- (101) surface of α-cristobalite SiO$_{2}$ with 4.9 Q³ silanols/nm², band of the Si-O stretch of OH bonded to Si (mixed with the bend of OH bonded to Si; motion of the slab's own bonds; the lower in wavenumber of 2 such; one mode per cell) at the reacting site after the step O-SiMe3* + AlMe3 → O-AlMe2* + SiMe4 (earlier: SiMe3(NMe2) binds at O-H and loses NMe2 as HNMe2), cell covering 1.6 square nanometres: r2SCAN+rVV10 (remark: not checked against measurements; the product may have lower forms) integrated IR absorption intensity per cell, polarised along the surface normal 14 km/mol